First-principles data

CH3C(C)CHC(CH3)CH2O* dissociation to CH3C(C)CHC(CH3)CHO* + H* at the (10-11) surface of ruthenium | r²SCAN+rVV10//rev-vdW-DF2 (remark: not checked against measurements) | ΔE of reaction with adsorbates at infinite separation -0.89 eV
amorphous SiC:H with a hydrogen content of 42 at.% (simulation cell Si40C44H60), reaction Si-Si + NH3 → Si-NH2 + H-Si of one molecule with one Si-Si bond, one 2.47 Å bond screened for low saddle-point energy, nearest neighbours 3 C plus 1 Si for the attacked Si and 3 C plus 1 Si for the leaving Si, whose remaining bonds lie 101°, 110° and 119° from this one | r²SCAN+rVV10 (remark: this method missed its lab check on reaction energies; the glass is a bond-switching model) | reaction energy ΔE referenced to the isolated molecule and the bare glass, negative if favorable 0.12 eV
Rh(111) with 9.1 F per nm² on its terrace, etch step *RhF + *F → RhF2(g) (the Rh is an adatom, and takes F from the terrace), 0.99 nm² cell | RPBE//r²SCAN+rVV10 (remark: not checked against measurements; another form of the site takes a further ligand with no barrier; its electronic state is in doubt; r2SCAN+rVV10's magnetism here may be an artefact) | energy of reaction to the adsorbed products, desorption energy not included -0.79 eV | reaction energy, final state the adsorbed product in its most stable form found -1.01 eV
reaction C2* → 2 C* on Si-terminated MnP-type RhSi(011) (axes b < a < c) | RPBE//rev-vdW-DF2 (remark: not checked against measurements) | ΔE of reaction with adsorbates at infinite separation 1.26 eV
the reaction [CH3][N]1[Si]2[N]([CH3])[C]12[CH3]* → cyclo[C(CH3)N(CH3)SiN(CH3)]* on Ir(111) | optB88-vdW//rev-vdW-DF2 (remark: not checked against measurements) | ΔE of reaction with adsorbates at infinite separation 0.50 eV
TiN(111), with a full layer of O in the places of the next N, and H on one O in three, reaction O-H* + Hf(NMe2)4 → O-Hf(NMe2)3* + HNMe2 (with further changes of bonds; Hf(NMe2)4 = tetrakis(dimethylamido)hafnium), 0.93 nm² cell | optB88-vdW//r²SCAN+rVV10 (remark: not checked against measurements; other bonds change too; the gaseous product is hardly bound there) | reaction energy to the adsorbed products, relative to the separated reactants -3.14 eV
adsorbate-free Mo(110), etch step HBr(g) → Br (on 3 Mo) + H (on 3 Mo) (HBr breaking its H-Br bond), 1.12 nm² surface cell | rev-vdW-DF2//r²SCAN+rVV10 (remark: not checked against measurements) | E(product) − E(separated reactants) -2.62 eV
model native oxide of Cu: Cu2O(100), bridging OH coverage 5.6 per nm², reaction [C6H6N]* + Hf(NMe2)4 → NMe2* + [C6H6N]Hf(NMe2)3 (Hf(NMe2)4 = tetrakis(dimethylamido)hafnium) at a full inhibitor layer of aniline (bound by aniline + OH* → C6H6N* + H2O; 4.2 per nm²), less one molecule per cell,, 1.43 nm² supercell | rev-vdW-DF2//r²SCAN+rVV10 (remark: not checked against measurements; the separated products may be too high) | net reaction energy with reactants and products at infinite separation 1.19 eV
Ta(CO)4* → Ta(CO)3* + CO* on Si-terminated TaSi2(10-12) | r²SCAN+rVV10//rev-vdW-DF2 (remark: this method puts whole depositions too far uphill; the surface itself rearranges) | ΔE of reaction with adsorbates at infinite separation -0.61 eV
dissociation step SiN(a) → N(a) + Si(a) on PtSi(011) (Si-terminated, b < a < c) | r²SCAN+rVV10//rev-vdW-DF2 (remark: not checked against measurements; the surface itself rearranges) | ΔE of reaction with adsorbates at infinite separation 0.97 eV
reaction Mo(NH3)(Cp)* → Mo(NH3)* + (Cp)* on Mo/N-terminated β-Mo2N(001) | RPBE//rev-vdW-DF2 (remark: this method puts whole depositions too far uphill) | ΔE of reaction with adsorbates at infinite separation 0.36 eV
the reaction RuH(PF3)2* → RuH(PF3)* + PF3* on Ru/Si-terminated CsCl-type RuSi(110) | optB88-vdW//rev-vdW-DF2 (remark: this method puts whole depositions too far uphill) | ΔE of reaction with adsorbates at infinite separation 0.11 eV